r²SCAN predicts that the XPS Mo 3d signal of C11b MoSi2 (reference: molybdenum, in space group 229) has a binding energy from the Fermi level of 227.55 eV, a binding energy shift of -0.35 eV, an initial state part of the shift of -0.50 eV and a screening part of the shift of 0.14 eV.
r²SCAN gives the XPS Zr 3d signal of Zr3Te (space group I-4) (reference: zirconium, in space group 194) a binding energy from the Fermi level of 178.91 eV, a binding energy shift of 0.11 eV, an initial state part of the shift of 0.14 eV and a screening part of the shift of -0.03 eV.
r²SCAN gives the Al 2p core level of AlTi3N4 (space group Pm-3m) (reference: aluminium, in space group 225) a binding energy from the Fermi level of 75.59 eV, a binding energy shift of 2.89 eV, an initial state part of the shift of 2.01 eV and a screening part of the shift of 0.88 eV.
HSE predicts that the XPS Pd 3d5/2 signal of Ca2Pd3Ge (space group R-3m) has a binding energy from the Fermi level of 334.36 eV.
HSE gives the XPS Au 4f7/2 signal of AuAl (space group Pnma) a binding energy from the Fermi level of 84.53 eV.
r²SCAN gives the XPS As 3d signal of luzonite (Cu3AsS4) (reference: arsenic, in space group 166) a binding energy from the Fermi level of 42.81 eV, a binding energy shift of 1.11 eV, an initial state part of the shift of 1.31 eV and a screening part of the shift of -0.20 eV.
r²SCAN predicts that the XPS Ca 2p signal of Sr6CaMg5 (space group Cmmm) (reference: calcium, in space group 225) has a binding energy from the Fermi level of 346.17 eV, a binding energy shift of -0.03 eV, an initial state part of the shift of 0.11 eV and a screening part of the shift of -0.14 eV.
r²SCAN predicts that the XPS Ti 2p signal of L12 TiPd3 (reference: titanium, in space group 194) has a binding energy from the Fermi level of 455.15 eV, a binding energy shift of 1.35 eV, an initial state part of the shift of 1.73 eV and a screening part of the shift of -0.38 eV.
r²SCAN+U predicts that the XPS O 1s signal of tetragonal MoO2 has a binding energy from the Fermi level of 529.27 eV.
r²SCAN predicts that the Pt 4f core level of Pd23Pt6Sb (space group I4/mmm) (reference: platinum, in space group 225) has a binding energy from the Fermi level of 70.86 eV, a binding energy shift of -0.21 eV, an initial state part of the shift of -0.36 eV and a screening part of the shift of 0.15 eV.
r²SCAN predicts that the XPS B 1s signal of FeB (space group Cmcm) (reference: ZrB2, in space group 191) has a binding energy from the Fermi level of 188.09 eV, a binding energy shift of 0.19 eV, an initial state part of the shift of 0.43 eV and a screening part of the shift of -0.24 eV.
r²SCAN gives the V 2p core level of CaMn3V4O12 (space group C2/m) (reference: vanadium, in space group 229) a binding energy from the Fermi level of 512.65 eV, a binding energy shift of 0.55 eV, an initial state part of the shift of 1.41 eV and a screening part of the shift of -0.86 eV.